Simulation summary

crystal; system; theory; remark; bond-averaged F-Ti ICOHP for added F atoms with Ti coordination number 1 [eV]; average F–Ti ICOBI of added F atoms coordinated to 1 Ti
reconstructed C54 TiSi2(001) slab with 3.8 F per nm² adsorbed; in-plane supercell area: 1.57 nm2; r²SCAN+rVV10; "a rebuilt layer, which a real surface needn't reach; from a provisional projection"; -6.00; 0.84